Crystal	Space group	System	Functional	Remark	Result
ordered Sn$_{0.5}$Ge$_{0.5}$Se$_2$	C2, No. 5	uniaxial strain ∥ [100]: -3%	DFT (PBEsol)	-	lowest optical phonon at the zone centre (negative if imaginary) 38.18 cm⁻¹
Nb$_3$Rh	Pm$\bar{3}$n, No. 223	under biaxial strain of -2% in the (111) plane	HSE06 hybrid DFT	-	lowest optical phonon at the zone centre (negative if imaginary) 111.3 cm⁻¹
ZrNbAlC	P$\bar{3}$m1, No. 164	-	MACE-MPA-0 (machine-learned potential)	-	lowest optical phonon at the zone centre (negative if imaginary) 67.87 cm⁻¹
Li6OTe2	P-3m1	-	r2SCAN+D3(BJ)-ATM	-	lowest optical phonon at the zone centre (negative if imaginary) 96.43 cm⁻¹; mean electronic relative permittivity 5.287; long-wavelength refractive index (mean over directions) 2.299; birefringence (extraordinary less ordinary index) 0.078
Mg$_2$Zn$_2$SSe$_3$	P3m1, No. 156	uniaxial strain ∥ [11$\bar{2}$0]: -2%	DFT (PBEsol)	-	lowest optical phonon at the zone centre (negative if imaginary) 35.01 cm⁻¹; mean electronic relative permittivity 5.775; long-wavelength refractive index (mean over directions) 2.403
GePbCSn	P-4m2	-	DFT (PBEsol)	-	lowest optical phonon at the zone centre (negative if imaginary) 29.96 cm⁻¹
Ba$_2$CaSe$_3$	P$\bar{3}$m1, No. 164	-	N12	-	lowest optical phonon at the zone centre (negative if imaginary) 58.05 cm⁻¹; mean electronic relative permittivity 5.516; long-wavelength refractive index (mean over directions) 2.349; birefringence (extraordinary less ordinary index) 0.016
MgCu$_2$GeSeTe$_3$	Cm, No. 8	cell parameters taken from MgCu$_2$SiSeTe$_3$	r2SCAN meta-GGA	-	lowest optical phonon at the zone centre (negative if imaginary) 48.13 cm⁻¹
AgHg$_2$GaSe$_3$S	Cm, No. 8	-	r2SCAN meta-GGA	-	lowest optical phonon at the zone centre (negative if imaginary) 18.27 cm⁻¹
cristobalite-type AlPO4	I-4	-	r2SCAN meta-GGA	-	lowest optical phonon at the zone centre (negative if imaginary) 123.5 cm⁻¹
BaRhCoAs2	I-4m2	-	HSE06 hybrid DFT	-	lowest optical phonon at the zone centre (negative if imaginary) 90.84 cm⁻¹
1T-HfTe2	P-3m1	at 1.5 GPa	DFT-LDA	-	lowest optical phonon at the zone centre (negative if imaginary) 108.4 cm⁻¹
Ti$_2$ZrNi	P4/mmm, No. 123	-	r2SCAN meta-GGA	-	lowest optical phonon at the zone centre (negative if imaginary) 130.9 cm⁻¹
CaGaAlS$_4$	Cmcm, No. 63	-	r2SCAN meta-GGA	-	lowest optical phonon at the zone centre (negative if imaginary) 57.04 cm⁻¹; mean lattice thermal conductivity at 300 K 8.332 W/(m K); mean lattice thermal conductivity at 300 K with a single isotope of each element 8.401 W/(m K)
Rh$_3$Cu$_6$InSn$_2$	C2/m, No. 12	+3% shear, axes [010] and [100]	r2SCAN meta-GGA	-	lowest optical phonon at the zone centre (negative if imaginary) 71.44 cm⁻¹
Ra$_2$ZnSeO$_6$	Fm$\bar{3}$m, No. 225	cell parameters taken from Ra$_2$ZnTeO$_6$	HSE06 hybrid DFT	-	lowest optical phonon at the zone centre (negative if imaginary) -95.96 cm⁻¹
CaLiPb	I4/mmm	-	PET-OMAD-S (machine-learned potential)	-	lowest optical phonon at the zone centre (negative if imaginary) 46.20 cm⁻¹
Na$_2$ZnSnCl$_6$	R3, No. 146	-	DFT (PBEsol)	-	lowest optical phonon at the zone centre (negative if imaginary) 69.07 cm⁻¹
fluorite-type nickel disilicide	-	uniaxial strain ∥ [110]: +2%	optB88-vdW	-	lowest optical phonon at the zone centre (negative if imaginary) 271.4 cm⁻¹
Sr$_2$NbO$_4$	I4/mmm, No. 139	-	DFT (PBEsol)	-	lowest optical phonon at the zone centre (negative if imaginary) 87.96 cm⁻¹
CaCu$_2$SiO$_4$	I$\bar{4}$2m, No. 121	-	PBEsol+U+D4	doubtful: it relaxed to a cell whose proportions differ from the given one's by over 8%	lowest optical phonon at the zone centre (negative if imaginary) 89.35 cm⁻¹
barium triselenide	P$\bar{4}$2$_1$m, No. 113	cell parameters taken from BaTe$_3$	DFT (PBEsol)	-	lowest optical phonon at the zone centre (negative if imaginary) 30.05 cm⁻¹
HgAlSeI	P3m1	-	DFT (PBEsol)	doubtful: it relaxed to a cell whose proportions differ from the given one's by over 8%	lowest optical phonon at the zone centre (negative if imaginary) 19.15 cm⁻¹; mean electronic relative permittivity 6.166; long-wavelength refractive index (mean over directions) 2.483
BaHfP$_2$O$_8$	C2/m, No. 12	-	r2SCAN meta-GGA	-	lowest optical phonon at the zone centre (negative if imaginary) 45.66 cm⁻¹; mean electronic relative permittivity 2.829; long-wavelength refractive index (mean over directions) 1.682